We ran DFT-PBEsol on α-cesium monoantimonide and found that its ΔHf is -0.47 eV atom⁻¹. When YScN2 (yttrium scandium nitride) (P-3m1) is calculated with DFT-PBEsol, the ΔHf is -1.94 eV atom⁻¹.